Computed values

Q: What does r²SCAN+rVV10 give for rubidium lithium neptunium telluride (Rb2Li2NpTe4) [C2/m]?
A: The shortest Li–Te distance is 2.75 angstrom, the shortest Np–Te distance is 3.05 angstrom and the shortest Rb–Te distance is 3.69 angstrom.

Task: estimate the r2SCAN result for Ca1 Ge1 Ni2 P1 [I4mm].
Answer: shortest Ni–P distance 2.25 angstrom, shortest Ni–Ge distance 2.35 angstrom and shortest Ca–Ni distance 3.06 angstrom

Q: What does r2SCAN give for PrZn intermetallic [Pm-3m]?
A: The shortest Pr–Zn distance is 3.21 angstrom.

Task: estimate the r2SCAN result for silver gold indium oxide (Ag3AuIn3O8) [P-1].
Answer: shortest Au–O distance 2.02 angstrom, shortest Ag–O distance 2.04 angstrom and shortest In–O distance 2.13 angstrom